monoclinic MoTc6C (P21)
functional: DFT (r2SCAN)
magnetization M: 0.00 μB/atom